Calculated properties

the reaction HI* → H* + I* on Ru(0001) precovered with 6.9 CH3 per nm² (1.02 nm² cell) was studied in harmonic transition-state theory on r²SCAN+rVV10//rev-vdW-DF2 (remark: the same calculation in rev-vdW-DF2 missed its lab check on clean surfaces' barriers; the saddle has no imaginary mode on a rigid slab; any barrier to entering the layer is left out; the saddle is mainly another motion than the bond's breaking), where its log10 of the reaction probability per collision from the gas (300 °C, if the layer doesn't block it) equals -3.0.
Within harmonic transition-state theory on rev-vdW-DF2, H2O* dissociation to OH* and H* on the Rh(211) surface with 1.7 preadsorbed EtCp ligands per nm² (slab area 1.78 × 10⁻¹⁴ cm² per cell) (remark: this method missed its lab check on clean surfaces' barriers; any barrier to entering the layer is left out) is found to have a log10 of the reaction probability per collision from the gas (300 °C, if the layer doesn't block it) of -2.3.
Within harmonic transition-state theory on RPBE//rev-vdW-DF2, the dissociation of adsorbed Ir(CH2CHCH2)(CO)3 into adsorbed Ir(CH2CHCH)(CO)3 and H on O-precovered Ir(211) (7.7 O atoms per nm²) (slab area 1.82 × 10⁻¹⁴ cm² per cell) (remark: a lower path, on which other bonds change too, may exist; the path may rise further; only an estimate, as no saddle converged; may be too fast, as any rise to the separated fragments isn't counted) is found to have a log10 of the reaction probability per collision from the gas (300 °C, if the layer doesn't block it) of -21.8.
Within harmonic transition-state theory on optB88-vdW//rev-vdW-DF2, the reaction MoO2(acac)2* → MoO2(CH3C(O)CC(CH3)O)(acac)* + H* on Mo(110) precovered with 4.6 H per nm² (1.75 nm² cell, acac: acetylacetonate) (remark: the same calculation in rev-vdW-DF2 missed its lab check on clean surfaces' barriers; may be too fast, as any rise to the separated fragments isn't counted) is found to have a log10 of the reaction probability per collision from the gas (300 °C, if the layer doesn't block it) of 0.0.